{"compound": "strontium yttrium ruthenate", "space_group": "R-3", "method": "HSE06@PBE", "calculated energy band gap [eV]": 2.18}
{"compound": "w-aluminium nitride", "method": "PET-MAD-S 1.6 (machine-learned potential)", "remark": "doubtful: it includes the strain energy of another functional's geometry", "E − E(P-6m2) [meV per atom]": -502.9}
{"compound": "GaAlB2N4", "space_group": "Pm", "method": "DFT (r2SCAN)", "remark": "doubtful", "average electron effective mass [m_0]": 0.49}
{"compound": "Fe3CoB4", "space_group": "Pm", "method": "DFT (LDA)", "density of states N(E) averaged over approximately EF ± 0.2 eV [states/eV per atom]": 0.701, "degree of spin polarisation around EF [%]": -70.05, "maximum local spin moment [μ_B]": 1.278}